PBEsol on HSE06 geometries run on monoclinic HfO2 in P21/c, Sc on Hf's site next to Sc on Hf's site, charge -1, spin 1/2, about C1 symmetry (remark: this charge is never the stable one) finished: total spin-up minus spin-down population of the Hf atoms = -0.03 electrons, total spin-up minus spin-down population of the O atoms = 1.05 electrons, total spin-up minus spin-down population of the Sc atoms = -0.02 electrons